Simulation summary

GdSI (Pmmn), at 600 K by r2SCAN+rVV10 -> frequency below which phonons contribute 50% of κL in 100 nm grains 65 cm⁻¹, frequency below which phonons contribute 90% of κL in 100 nm grains 267 cm⁻¹